First-principles data

strontium metavanadate (space group C2/c) was studied in vdW-DF2 (remark: doubtful), where its harmonic average of the effective mass of holes over crystal directions equals 4.542 m_0. SrMgBiI (space group R-3m) was studied in rVV10, where its harmonic average of the effective mass of holes over crystal directions equals 0.277 m_0, its Voigt–Reuss–Hill shear modulus equals 12.42 GPa, its modulus of elasticity (Hill average) equals 31.50 GPa, its stiffness matrix element C11 equals 46.13 GPa and its stiffness matrix element C12 equals 17.12 GPa.